## aqueous species Cu(C6H4O2)(OH)(H2O)⁻, square planar, doublet, ligand bound by 2 phenolic O; ligand, in any protonation state: catecholate
B3LYP-D4/C-PCM with no outer waters results
shortest bond length from Cu to the ligand's phenolic O: 1.928 Å
longest bond length from Cu to the ligand's phenolic O: 1.951 Å
length of the Cu–O(H) bond: 1.901 Å
bond length R(Cu–OH₂): 2.087 Å